crystal, symmetry, system, method, remark, result
4H-CSi, P63mc, "Al–C defect pair (Al_Si–C_i), 4H polytype, charge 0, Cs symmetry, local vibrational mode: the 2nd highest of 2, in a phonon gap", r2SCAN, -, fraction of the mode's kinetic energy on one C atom 1.29 Å from the defect C atom 0.22; KE(defect C)/KE(mode) 0.21; kinetic energy distribution (KED) fraction for one silicon atom in the vicinity of the defect 0.14; kinetic energy fraction of the mode localized on a Si neighbor at 1.79 Å from the defect C 0.14; kinetic energy fraction of the mode localized on a Si neighbor at 1.98 Å from the defect C 0.04; polar angle θ of the displacement relative to c (defect C) 44 degrees
Si-I, -, "B–Na defect pair (B_Si–Na_i), charge 0, C3v symmetry, local vibrational mode: the 2nd highest of 2, 2-fold degenerate", r2SCAN, "less sure, as it changed much in a smaller cell", "KE(defect Na)/KE(mode) 0.05; squared amplitude of the normalised mass-weighted eigenvector on a Si atom 2.18 Å from the defect B, larger of 2 such values 0.03; lower of the kinetic energy distribution (KED) fractions for the 2 silicon atoms 2.18 Å from the defect's boron 0.03"
alpha-Al2O3, -, "C–Zr defect pair (CAl–ZrAl), charge +2, C3 symmetry, local vibrational mode: the 2nd highest of 2, mostly of atoms other than the defect's C", r2SCAN, -, highest single-atom kinetic energy fraction of the mode among 3 O neighbors at 1.30 Å from the defect C atom 0.33; kinetic energy distribution (KED) fraction for the 2nd most contributing of 3 O atoms located 1.30 Å from the defect C 0.33; proportion of the vibrational mode's kinetic energy carried by an O neighbour 1.30 Å away from the C of the defect (3rd greatest share of 3 such neighbours) 0.33
α-quartz SiO2, P3221, "C on Si's site next to S on O's site, charge 0, C1 symmetry, local vibrational mode: the 3rd highest of 3, in a phonon gap", r2SCAN, may lie within the host's longitudinal optical band, KE(defect C)/KE(mode) 0.49; fractional contribution to the mode's kinetic energy from the larger contributor of 2 oxygen atoms 1.39 Å from the defect's carbon 0.14; kinetic energy distribution (KED) fraction for one silicon atom in the vicinity of the defect 0.12; fractional contribution to the mode's kinetic energy from the smaller contributor of 2 oxygen atoms 1.39 Å from the defect's carbon 0.06; normalized kinetic energy distribution (KED) weight in the mode for a neighboring O atom 1.37 Å away from the defect's C 0.04; polar angle θ of the displacement relative to c (defect C) 37 degrees